Computed values

[HSE06] K₄ThO₄ (space group P-1, no. 2): theoretical bandgap = 3.15 eV
[HSE06] Ca₂RuH₆ (space group Fm-3m, no. 225), temperature: 300: κL,c (300 K, BTE, HSE06) = 17.03 W/mK
[r²SCAN] Dy₂InGe₂ (space group P4/mbm, no. 127): ΔHf = -0.81 eV atom⁻¹
[r2SCAN+rVV10] Mg₂ZnP₂ (space group P3m1, no. 156): ΔHf = -0.63 eV atom⁻¹